DFT results

Crystal & Space group & Functional & Largest on-site spin moment [μ_B] \\
\hline
NiZnGe$_2$O$_6$ & No. 15 & PBE+U & 1.800 \\